First-principles data

non-crystalline sp² BN, reaction B-N + HCl → B-Cl + H-N of one molecule with one B-N bond, product structure, from one representative bond of length 1.46 Å between the attacked B (bound to 3 N) and the departing N (bound to 3 B, at 121° and 129° to the bond) by r2SCAN+rVV10 (remark: the glass is a bond-switching model; the molecule splits at another bond first) => Bader charge of the attacked B 2.22 e, Bader charge of the leaving N -1.91 e, Bader charge of the molecule's Cl -0.73 e, Bader charge of the transferred H 0.40 e